Within r2SCAN meta-GGA, ZrRhPtCu in #47 is found to have a C44 of 118 GPa, a C55 of 108 GPa and a C66 of 94.1 GPa.